Nb₂Co₃Ga₂ (R3m) | DFT (r2SCAN) | ΔHf -0.29 eV per atom
Cs₃Cd₂Br₅Cl₂ (I4/mmm) | r2SCAN+rVV10 | ΔHf -1.67 eV per atom
Pr₂Mn₃Cu₉P₇ (P6̄) | DFT (r2SCAN) | ΔHf -0.57 eV per atom
Sc2RhAl (P4/mmm) | DFT (r2SCAN) | ΔHf -0.73 eV per atom